First-principles data

compound	symmetry	functional	mean atomic volume [Å^3/atom]
Hf3BN5	P4/ncc	r2SCAN	10.0
Al$_3$Si$_4$Sb$_3$	Imm2	r2SCAN+rVV10	25.2
VMg$_3$O$_4$	Cmm2	r2SCAN	9.4
Zn3SnO5	Pmn21	r2SCAN+rVV10	11.6